First-principles data

Q: What does PBEsol+DMFT give for Co8 Ru1 (I4/mmm)?
A: The largest paramagnetic-state d-shell local moment at long times is 0.700 Bohr magnetons, the largest unscreened (instantaneous) d-shell local moment is 1.621 Bohr magnetons and the quasiparticle mass enhancement 1/Z is 2.134.

Q: What does PBEsol+DMFT give for Co4 Ni1 (Immm) (-1.2% biaxial strain parallel to (100))?
A: The largest paramagnetic-state d-shell local moment at long times is 0.851 Bohr magnetons, the largest unscreened (instantaneous) d-shell local moment is 1.634 Bohr magnetons and the quasiparticle mass enhancement 1/Z is 2.281.

Q: What does PBEsol+DMFT give for NbTiCN (R3m) (at 7.5 GPa)?
A: The largest paramagnetic-state d-shell local moment at long times is 0.071 Bohr magnetons, the largest unscreened (instantaneous) d-shell local moment is 1.634 Bohr magnetons and the quasiparticle mass enhancement 1/Z is 1.091.

Q: What does PBEsol+DMFT give for TiCuZnAl (Pmmm)?
A: The largest paramagnetic-state d-shell local moment at long times is 0.288 Bohr magnetons, the largest unscreened (instantaneous) d-shell local moment is 1.730 Bohr magnetons and the quasiparticle mass enhancement 1/Z is 1.198.

Task: estimate the PBEsol+DMFT result for Ga3 Nb1 (I4/mmm) (uniaxial strain ∥ [001]: +1.6%, transverse dimensions constant).
Answer: largest paramagnetic-state d-shell local moment at long times 0.070 Bohr magnetons, largest unscreened (instantaneous) d-shell local moment 1.715 Bohr magnetons and quasiparticle mass enhancement 1/Z 1.090

Q: What does PBEsol+DMFT give for Zr2VAl3 (R-3m) (+2.4% uniaxial strain along [0001])?
A: The largest paramagnetic-state d-shell local moment at long times is 1.010 Bohr magnetons, the largest unscreened (instantaneous) d-shell local moment is 2.170 Bohr magnetons and the quasiparticle mass enhancement 1/Z is 1.499.

Task: estimate the PBEsol+DMFT result for Co1 Ga1 Mn2 (F4̄3m) (+0.8% biaxial strain parallel to (111)).
Answer: largest paramagnetic-state d-shell local moment at long times 3.298 Bohr magnetons and largest unscreened (instantaneous) d-shell local moment 3.518 Bohr magnetons

Task: estimate the PBEsol+DMFT result for Fe4 Pd1 Pt3 (C222).
Answer: largest paramagnetic-state d-shell local moment at long times 2.729 Bohr magnetons and largest unscreened (instantaneous) d-shell local moment 2.908 Bohr magnetons

Task: estimate the PBEsol+DMFT result for Fe5 Ga2 Ni1 (I4/mmm).
Answer: largest paramagnetic-state d-shell local moment at long times 1.915 Bohr magnetons and largest unscreened (instantaneous) d-shell local moment 2.391 Bohr magnetons

Q: What does PBEsol+DMFT give for Ge1 Ni1 O3 (R3̄)?
A: The largest paramagnetic-state d-shell local moment at long times is 1.883 Bohr magnetons and the largest unscreened (instantaneous) d-shell local moment is 1.915 Bohr magnetons.

Q: What does PBEsol+DMFT give for C1 Mo2 Si2 Sr1 (P4/mmm)?
A: The largest paramagnetic-state d-shell local moment at long times is 0.179 Bohr magnetons, the largest unscreened (instantaneous) d-shell local moment is 1.725 Bohr magnetons and the quasiparticle mass enhancement 1/Z is 1.149.

Task: estimate the PBEsol+DMFT result for Hf2 N6 Ti3 Zr1 (P3̄m1).
Answer: largest paramagnetic-state d-shell local moment at long times 0.135 Bohr magnetons, largest unscreened (instantaneous) d-shell local moment 1.452 Bohr magnetons and quasiparticle mass enhancement 1/Z 1.151

Task: estimate the PBEsol+DMFT result for C49 TiSi₂ (Cmcm) (-1% biaxial strain parallel to (100)).
Answer: largest paramagnetic-state d-shell local moment at long times 0.043 Bohr magnetons, largest unscreened (instantaneous) d-shell local moment 1.634 Bohr magnetons and quasiparticle mass enhancement 1/Z 1.095

Task: estimate the PBEsol+DMFT result for B1 Co2 Ga2 La1 (P4/mmm) (under +2.25% shear between [100] and [001]).
Answer: largest paramagnetic-state d-shell local moment at long times 0.380 Bohr magnetons, largest unscreened (instantaneous) d-shell local moment 1.445 Bohr magnetons and quasiparticle mass enhancement 1/Z 1.539

Q: What does PBEsol+DMFT give for Mn1 O3 Si1 (Pmma) (remark: not the ground state)?
A: The largest paramagnetic-state d-shell local moment at long times is 4.831 Bohr magnetons and the largest unscreened (instantaneous) d-shell local moment is 4.848 Bohr magnetons.

Task: estimate the PBEsol+DMFT result for In3 Rh2 (P3̄m1).
Answer: largest paramagnetic-state d-shell local moment at long times 0.052 Bohr magnetons, largest unscreened (instantaneous) d-shell local moment 1.134 Bohr magnetons and quasiparticle mass enhancement 1/Z 1.083